Crystal  Symmetry  System  Theory  Remark  Result
low-cristobalite SiO2(101) with surface chlorine at an areal density of 4.9 nm⁻²  -  surface Cl atom (bonded to Ga of the adsorbate; 0.7 Å above the adsorbate-free surface's top heavy atom) beside reacted GaMe3 (split into C2H6ClGa (with Cl from the slab, with no bond to the surface) and CH3 (on Si)), θ = 0.61 nm⁻²  HSE06 ΔSCF on r2SCAN+rVV10 geometries  its lab check passed, but had no case like this; other products may be lower  Cl 2p3/2 BE (vs. E_vac of the adsorbate-free surface, one-point calibration to experiment) 204.10 eV
HfO2  Pca21  La on Hf's site next to interstitial H, charge +1, spin 1/2, about C1 symmetry, nucleus: Hf with 7 O at 2.02 to 2.26 Å, 4.02 Å from the atom with the most spin  DFT-HSE06  a lower, rearranged state exists; the electron may be partly the host's own; the isotropic part lacks core polarization  ¹⁷⁷Hf HFC principal value A_ii (lowest in magnitude) 9.67 MHz; ¹⁷⁷Hf HFC principal value A_ii (second largest in magnitude) 9.99 MHz; principal component of A(¹⁷⁷Hf) with the largest absolute value 24.4 MHz